| Formula | Symmetry | Case | Functional | Result |
|---|---|---|---|---|
| trigonal FePdNi4 | P-3m1, no. 164 | m/n superlattice, m = 1, n = 1 | PBEsol+SOC | density of states within about 0.4 eV of the Fermi level 1.358 states/eV per atom; largest spin moment on one atom 2.548 μB; largest orbital moment on one atom, in size 0.063 μB |
| monoclinic ordered ZrSi0.5Ge0.5 | P21/c, no. 14 | m/n superlattice, m = 2, n = 2 | r²SCAN | density of states within about 0.4 eV of the Fermi level 0.287 states/eV per atom |
| NiAs-type SnCu | - | - | PBEsol+SOC | density of states within about 0.4 eV of the Fermi level 0.330 states/eV per atom |
| rhombohedral Ti2In2N | R-3m, no. 166 | - | mBEEF | density of states within about 0.4 eV of the Fermi level 0.516 states/eV per atom |
| trigonal NbVTe4 | P-3m1, no. 164 | m/n superlattice, m = 3, n = 3 | rev-vdW-DF2 | density of states within about 0.4 eV of the Fermi level 0.757 states/eV per atom; spin polarisation near the Fermi level 16.34 %; largest spin moment on one atom 0.875 μB |
| tetragonal HfIr | P4/mmm, no. 123 | - | GGA-PBEsol | density of states within about 0.4 eV of the Fermi level 0.712 states/eV per atom |
| LaAgPb | P63mc | - | WC | density of states within about 0.4 eV of the Fermi level 0.266 states/eV per atom |
| tetragonal dichromium carbide | I4/mcm, no. 140 | - | HSE12 | density of states within about 0.4 eV of the Fermi level 0.449 states/eV per atom |
| tetragonal Ba2CuZn4Ge3 | P-4m2, no. 115 | - | GGA-PBEsol | density of states within about 0.4 eV of the Fermi level 0.352 states/eV per atom |
| tetragonal LaCuAuGaGe | P-4m2, no. 115 | m/n superlattice, m = 2, n = 2 | GGA-PBEsol | density of states within about 0.4 eV of the Fermi level 0.402 states/eV per atom; shear modulus (Hill average) 37.71 GPa; Young's modulus (Hill average) 100.8 GPa; Poisson's ratio (Hill average) 0.337; longitudinal speed of sound in a polycrystal 4.035 km/s; transverse speed of sound in a polycrystal 2.001 km/s |
| orthorhombic CoRhIn4 | Pmmm, no. 47 | m/n superlattice, m = 1, n = 1 | r²SCAN | density of states within about 0.4 eV of the Fermi level 0.555 states/eV per atom |
| Cu5Au5Sn2 | P21 | 2 + 2 superlattice | HSE06 | density of states within about 0.4 eV of the Fermi level 0.229 states/eV per atom |
| tetragonal FeCo2Ir2ZnGa2 | P4/mmm, no. 123 | m/n superlattice, m = 2, n = 2 | vdW-DF2 | density of states within about 0.4 eV of the Fermi level 0.505 states/eV per atom; spin polarisation near the Fermi level -2.61 %; largest spin moment on one atom 2.723 μB |
| tetragonal LiPdCu6 | P4/nmm, no. 129 | m/n superlattice, m = 2, n = 2 | HSE03+SOC | density of states within about 0.4 eV of the Fermi level 0.240 states/eV per atom |
| cubic BaSrRuNbO6 | F-43m, no. 216 | m/n superlattice, m = 1, n = 1 | GGA-PBEsol | density of states within about 0.4 eV of the Fermi level 0.333 states/eV per atom; spin polarisation near the Fermi level -38.99 %; largest spin moment on one atom 0.730 μB |
| tetragonal Sr2Pd4ZnGe3 | P-4m2, no. 115 | - | GGA-PBEsol | density of states within about 0.4 eV of the Fermi level 0.520 states/eV per atom |